## monoclinic Sr2SnS3 (C2/c, No. 15)
DFT-r2SCAN results
E_f: -1.76 eV atom⁻¹

## monoclinic HgTeSe2 (C2/m, No. 12)
rev-vdW-DF2 results
remark: doubtful
a: 7.736 Å
average nearest-neighbor distance: 2.650 Å

## monoclinic CdI3 (C2, No. 5), biaxial ε_∥ = +1.6%, (100) plane
DFT-PBEsol results
m_h* (harmonic average over directions): 1.347 m0
median photon energy of the optical transitions: 4.609 eV
ΔE vs. the undeformed cell: 0.606 meV per atom
average in-plane stress (tensile positive): 0.175 GPa

## HfTiS4 (P-3m1)
HSE06+D3(BJ) results
theoretical E_g (direct): 1.107 eV
m_h* (harmonic average over directions): 2.625 m0

## triclinic Pt2NiPdO8 (P-1, No. 2)
DFT-HSE06 results
theoretical E_g: 1.80 eV

## tetragonal MgY2GaO (P4/mmm, No. 123)
MACE-MPA-0 (machine-learned potential) results
elastic stiffness coefficient c44: 61.19 GPa
Poisson's ratio (Voigt–Reuss–Hill average): 0.242
polycrystalline longitudinal elastic wave velocity v_l: 5.515 km s⁻¹
S-wave velocity of the polycrystalline material: 3.216 km s⁻¹
θ_D from elastic constants: 396.8 K

## rhombohedral SrCaLa2CoTe2O12 (R3, No. 146)
DFT-r2SCAN results
maximum local spin moment: 2.631 μB

## orthorhombic WPt2Co (Cmcm, No. 63), 6 GPa
DFT-PBEsol results
a: 5.304 Å
length of lattice vector b: 9.405 Å
lattice parameter c: 4.359 Å
crystallographic density D_x: 19.33 g/cm^3
average nearest-neighbor distance: 2.616 Å
shortest W–neighbor distance in the first coordination shell: 2.616 Å

## orthorhombic LaZn4Ga2 (Cmmm, No. 65)
PET-OMat-S (machine-learned potential) results
V/N: 18.6 Å³ per atom

## rhombohedral NbS2 (R-3m, No. 166)
r²SCAN+D3(BJ) results
mean density of states in a window of roughly ±0.2 eV centred on E_F: 0.616 states/eV per atom
average band velocity magnitude at E_F: 4.373 10⁵ m/s

## orthorhombic Cu5Co6Ga (Cmmm, No. 65)
DFT-PBEsol results
E_f: 0.12 eV atom⁻¹

## KU2Te6 (Immm)
WC results
theoretical E_g: 0.00 eV